First-principles data

According to HSEsol, MgCdAt4 (space group I41/a) (remark: doubtful: it includes the strain energy of another functional's geometry) has a mixing energy relative to MgAt2 and CdAt2 in the P42/nmc structure of 0.552 meV atom⁻¹.